- SrAl2Te4 (Cccm): PET-OMat-S (machine-learned potential) (remark: without LO-TO splitting) highest phonon wavenumber at q = 0 (without LO–TO splitting) 349 cm-1
- Pt2Ta5Zr (P-4m2): EAM (force field) lowest ω_opt(Γ) (< 0 if imaginary) 68.16 cm-1
- HfZr3S3Se5 (P3m1): MACE-MPA-0+D3(BJ) (machine-learned potential) volume 23.5 Å³ per atom
- In2O4Sr (Ama2): GGA-PBEsol (remark: doubtful) average high-frequency dielectric constant 4.052, n_avg (long-wavelength limit, mean over directions) 2.013